{"compound": "K2GdUO6", "space_group": "Fm-3m", "method": "r²SCAN+U", "energy of formation [eV per atom]": -2.85}
{"compound": "CeLaAs", "space_group": "I4/mmm, #139", "method": "r2SCAN meta-GGA", "density [g/cm³]": 7.21, "energy above competing phases [meV/atom]": 25, "cohesive energy [eV/atom]": 4.79, "states at Fermi level [per eV per atom]": 0.94}
{"compound": "Ag4KBr5", "space_group": "C2221, #20", "method": "r²SCAN+rVV10", "net moment [μB per atom]": 0.00}
{"compound": "VTaTi2C4", "space_group": "I4/mmm, #139", "method": "r2SCAN meta-GGA", "volume [Å³ per atom]": 10.1}
{"compound": "h-RuZrAs", "method": "r2SCAN meta-GGA", "net moment [μB per atom]": 0.00}
{"compound": "Hf5Ge3B", "space_group": "P63/mcm, #193", "method": "r²SCAN+rVV10", "density [g/cm³]": 12.11, "energy above competing phases [meV/atom]": 10, "cohesive energy [eV/atom]": 6.60, "states at Fermi level [per eV per atom]": 0.54}
{"compound": "CsAuICl2", "space_group": "I4/mmm", "method": "HSE06 hybrid DFT", "net moment [μB per atom]": 0.00}
{"compound": "Mn2Cu7O8", "space_group": "P-1, #2", "method": "r2SCAN meta-GGA", "energy of formation [eV per atom]": -1.00}
{"compound": "TaSCl2", "space_group": "C2/m, #12", "method": "rev-vdW-DF2", "density [g/cm³]": 5.19, "energy above competing phases [meV/atom]": 233}
{"compound": "MgCrV2O6", "space_group": "R3", "method": "r2SCAN meta-GGA", "largest atomic moment [μB]": 2.31, "magnetisation [T]": 0.00, "size of the spin polarisation at Fermi level [%]": 100, "lead of parallel spins over the best other order [meV per magnetic atom]": -17}
{"compound": "Tc2MnBaO6", "space_group": "Pmc21, #26", "method": "r²SCAN+U", "calculated least direct gap [eV]": 1.34}
{"compound": "PbGePo2", "space_group": "R3m, #160", "method": "r²SCAN+rVV10", "density [g/cm³]": 8.86, "energy above competing phases [meV/atom]": 79, "cohesive energy [eV/atom]": 3.11}
{"compound": "MnNaH3", "space_group": "R-3m, #166", "method": "r²SCAN+rVV10", "net moment [μB per atom]": 0.00}
{"compound": "ZnRh2Co", "space_group": "P4/mmm, #123", "method": "r2SCAN meta-GGA", "largest atomic moment [μB]": 2.45, "magnetisation [T]": 0.85, "size of the spin polarisation at Fermi level [%]": 75, "lead of parallel spins over the best other order [meV per magnetic atom]": 21}
{"compound": "Li2Ni6B", "space_group": "P4/mmm", "method": "r2SCAN meta-GGA", "net moment [μB per atom]": 0.25}
{"compound": "Be3Sc2O9B2", "space_group": "P3, #143", "method": "r2SCAN meta-GGA", "density [g/cm³]": 3.20, "energy above competing phases [meV/atom]": 128, "cohesive energy [eV/atom]": 6.62}